First-principles data

Q: What does RPBE on r2SCAN geometries give for amorphous Ta40W35Si25 with one Ta atom replaced by W (average over sites) (remark: not checked against measurements; a learned potential made the glass; only 2 sites gave a value; sites were chosen for an easy hop of the host's atom)?
A: The dopant–vacancy pair binding energy, adjacent Ta vacancy, positive if attractive is -0.21 eV, the E_m into a neighbouring V_Ta is 0.96 eV and the excess activation energy of vacancy-mediated hopping over Ta's own (hop barrier difference less vacancy binding) is 0.33 eV.

Task: estimate the DFT (LDA) result for the P21/c monoclinic phase of HfO2 with Sr dopants at 6.25% of cation sites and charge-neutralizing O vacancies at 3.12% of sites (on a (001) polar-phase template at -2% epitaxial strain, in its own energetically favored orientation, one Hf30Sr2O62 quasirandom configuration) (remark: not checked against measurements).
Answer: orientationally averaged static dielectric constant, clamped cell 17.6, ε_⊥ at constant strain (long axis ∥ film normal, twofold axis in the film plane) 15.1, orientationally averaged ε_∞ 4.92, smallest principal value of ε_r^S (static) 14.7, intermediate principal static κ at fixed strain 17.6 and maximum principal value of the clamped static dielectric tensor (constant strain) 20.5

Task: estimate the RPBE//r2SCAN+rVV10 result for the reaction O-AlMe2* + H2O → O-AlMe(OH)* + CH4 (co-reactant's ligand exchange; following O-H* + AlMe3 → O-AlMe2* + CH4; the grafted Al is bonded to one O and one OH of the surface) on α-cristobalite SiO2(101) with 4.9 single silanols per nm² (1.63 nm² cell) (remark: not checked against measurements; includes a rearrangement after desorption).
Answer: desorption energy of the gas-phase product -0.47 eV

Q: What does scalar-relativistic r2SCAN give for an isolated neutral Ti–Mo atom pair (most stable electronic state found within the spin-unrestricted approach)?
A: The ⟨S²⟩ at 0.6 Å is 0.00, the ⟨S²⟩ at 0.7 Å is 0.00, the ⟨S²⟩ at 0.8 Å is 0.05, the ⟨S²⟩ at 0.9 Å is 0.00, the ⟨S²⟩ at 1 Å is 0.00 and the ⟨S²⟩ at 1.1 Å is 0.00.

Task: estimate the rev-vdW-DF2 result for an ordered monolayer of the sulfonic acid C12H26O3S (R-SO3H → RSO3* + H*, R = dodecyl, H* on a surface anion) on clean monoclinic HfO2(-111) (grafting density 4.58 molecules/nm², 2 per simulation cell) (remark: this kind of calculation missed its lab check; such tilts were far too large).
Answer: mean tilt angle θ of the tails relative to the surface normal 38 degrees

Q: What does rev-vdW-DF2 give for Ti(N(CH3)2)2 adsorbed on N/Ti-terminated TiN(100)?
A: The sum of net atomic Bader charges over the adsorbate is -0.08 e, the work function shift on adsorption at 1 adsorbate per 1.07 nm² is -0.25 eV and the maximum harmonic vibrational wavenumber of the adsorbate is 3006 1/cm.

Task: estimate the optB88-vdW//r2SCAN+rVV10 result for the reaction N-H* + Ru(C6H6)(chd) → N-Ru(C6H6)(chd·H)* (Ru(C6H6)(chd) = (benzene)(1,3-cyclohexadiene)ruthenium) at a full inhibitor layer of acetylacetone (enol) (bound by Hacac + NH2* → C5H7O2* + NH3; 3.4 per nm²), less one molecule per cell, on a-Si3N4 surface bearing 4.3 NH2 groups and 4.3 NH groups per nm² (1.16 nm² supercell) (remark: not checked against measurements; a spectator ligand has slipped on or left its metal; an unconfirmed saddle; its edge-sharing tetrahedra may be unusually reactive; one patch of a glass that a learned potential made; the slab has a lower form).
Answer: energy of the transition state with respect to the separated reactants 1.56 eV, E_TS − E_IS, with the adsorbed state as initial state (IS) 2.43 eV and increase in TS energy caused by the inhibitor, relative to the uninhibited surface, each at its best site 0.97 eV

Task: estimate the ωB97M-V/SMD//B3LYP-D4 result for the aqueous cleavage of the Si-O bond of Si(OH)2F-OSiH3 (a cluster model of SiO2) by OH⁻ (3 further explicit waters, etchant at 1 mol/L, an alternative to the lowest path found, associative path) (remark: this method missed its lab check).
Answer: activation free energy at 25 °C (largest rise from the reactants or any earlier minimum) 61.3 kJ mol⁻¹

Q: What does r2SCAN+rVV10 give for a Pca2_1 Hf0.5Zr0.5O2 (011) slab in vacuum (8 cation layers) (polarization along c, alternating Hf and Zr planes, 3 O replaced by NH per 37 Å² cell on each surface) (remark: not checked against measurements; it may have no barrier to the lower form; sensitive to the arrangement of H; only metastable; the k-mesh can miss a band edge)?
A: The ionisation energy of the positively polarised face is 4.10 eV, the ionization energy of the negative polar surface is 4.86 eV, the electron affinity (positive polarization face) is 0.94 eV, the E_vac − E_CBM at the negative polar face is 1.70 eV and the computed band gap (counting any surface states) is 3.2 eV.

Task: estimate the ωB97X-D3(BJ) result for gaseous RuO2⁺ (doublet, cation of: ruthenium dioxide).
Answer: r(Ru-O) (center to ligand) 1.624 Å and O-Ru-O bond angle 133 degrees

Q: What does DFT (r2SCAN) give for a vanadium-on-titanium substitution in TiSi2 (titanium disilicide) (space group Fddd, no. 70) (axes labelled so that c > b > a)?
A: The defect relaxation volume (192-site supercell) is -4.9 Å³, the minimum interatomic distance between the defect atom and Si is 2.51 Å and the Bader net charge of the vanadium atom forming the defect is 0.90 e.

Q: What does a mean-field microkinetic model on RPBE//rev-vdW-DF2 (worse than guessing on published processes) give for thermal (plasma-free) ALD of Ru on Ru(10-15), Ru(Me-amd)2(CO)2 + H2 chemistry (doses: 10 Pa for 2 s then 100 Pa for 10 s, with 5 s purges, Me-amd: N,N'-dimethylacetamidinate) (remark: this model missed its lab check; every site acts as a step edge in the model; the precursor already loosens a ligand as it lands; the model has no sink for the precursor's carbon, so any that stays limits growth; self-limited growth; growth that counts as self-limited may still rise with the dose)?
A: The net Ru growth per cycle at 200 °C is 8.9 atoms/nm², the net Ru growth per cycle at 300 °C is 8.9 atoms/nm² and the net Ru growth per cycle at 400 °C is 2.3 atoms/nm².

Task: estimate the hybrid DFT (HSE06) result for Ru on Mo's site in free-standing monolayer 2H-MoS2 (remark: a charge is only barely stable; such values missed their lab check).
Answer: transition level ε(2+/+) measured from the VBM 0.02 eV, transition level ε(2+/+) measured down from the CBM 2.20 eV and CTL (+2/+1) w.r.t. vacuum -6.36 eV

Q: What does r2SCAN+rVV10 give for a single Cu adatom on Ta(110) with Si in a quarter of its top layer (remark: the added element's arrangement is assumed)?
A: The energy change on exchange with a top-layer atom is 0.150 eV.

Task: estimate the HSE06 on r2SCAN geometries result for a Zn atom (bonded to 4 O and 1 H; to 4 O without the defect; 1.80 Å from the defect) at interstitial H (charge -1; as H on metal; nearest metals Zn at 1.7 Å, Zn at 1.8 Å, Zn at 2.7 Å, Zn at 3.1 Å and Zn at 3.2 Å) in In-Ga-Zn oxide (amorphous, 5:1:6 metal atomic ratio) (remark: such values missed their lab check; a learned potential made the glass; usually not the lowest form at this charge).
Answer: C_Q (e²qQ/h) of ⁶⁷Zn 13.4 MHz

Task: estimate the r2SCAN+rVV10 result for a gain peak (mostly the Si-H stretch of SiH bonded to three Si) in the infrared difference spectrum (after less before, reacting groups only, field normal to the surface, 20 cm-1 line width) of the step Si-H* + SiCl4 → Si-SiCl3* + HCl on H/Si(100)-(2×1) at 1 ML coverage (one H on each dimerized Si) (cell area 1.2 nm²) (remark: not checked against measurements; this method's intensities are noisy on Si and Ge, and weak ones by twofold or more; the product may have lower forms).
Answer: height-matched single-line IR intensity gained per simulation cell 20 km/mol